We ran PET-OMAD-S (machine-learned potential) on InAl3PSb3 (R3m, #160) and found that its elastic stiffness constant C44 is 23.83 GPa, its Poisson's ratio (Hill) is 0.280, its empirical-model Hv is 4.141 GPa, its isotropic aggregate V_P is 4.526 km s⁻¹, its transverse elastic wave velocity in the polycrystal is 2.504 km s⁻¹ and its θ_D^el is 273.2 K.